First-principles data

Compound & Symmetry & Functional & Formation energy [eV/atom] \\
\hline
BeCuGaS$_{3}$ & Cm & hybrid DFT (HSE06) & -0.86 \\
TaAg$_{2}$In & P4mm & PET-OMAD-S (machine-learned potential) & 0.13 \\
InGa$_{4}$N$_{3}$As$_{2}$ & R3m & DFT (LDA) & -0.23 \\
Ti$_{3}$NiPd$_{2}$Ge$_{3}$ & Amm2 & DFT-PBEsol & -0.74 \\